{"compound": "TiCl₄ on bare θ-TaN(0001) with an Ta outermost layer", "system": "associative (non-dissociative) adsorption at 1.12 nm⁻²", "method": "r2SCAN+rVV10", "remark": "partly dissociated, with a bond stretched by over 18%; the surface is metastable, as it has a lower form; at best metastable, as a reacted form is lower in r2SCAN+rVV10", "shortest Ti-Ta bond length between adsorbate and surface [Å]": 2.65, "shortest Cl-Ta bond length between adsorbate and surface [Å]": 2.53, "largest adsorption-induced change in Ti-Cl bond length [Å]": 0.402}